Calculations on AlRe2Y2 (space group #65) with the learned potential PET-MAD, at its own relaxed structure and not DFT's yield a MLIP-relaxed volume of 22.51 Å3/atom, a MLIP formation energy (MLIP-relaxed structures) of -0.018 eV atom⁻¹ and a ΔE_MLIP vs. competing phases (all phases MLIP-relaxed) of 339 meV/atom.
Calculations on UBiBaRbO7 (space group #74) with the learned potential PET-OMATPES, at its own relaxed structure and not DFT's yield a MLIP-relaxed volume of 17.02 Å3/atom, a MLIP formation energy (MLIP-relaxed structures) of -2.489 eV atom⁻¹ and a ΔE_MLIP vs. competing phases (all phases MLIP-relaxed) of -8 meV/atom.
Calculations on RbPbBiUO7 (space group Imma) with the learned potential PET-OMATPES, at its own relaxed structure and not DFT's yield a MLIP-relaxed volume of 16.44 Å3/atom, a MLIP formation energy (MLIP-relaxed structures) of -2.070 eV atom⁻¹ and a ΔE_MLIP vs. competing phases (all phases MLIP-relaxed) of 44 meV/atom.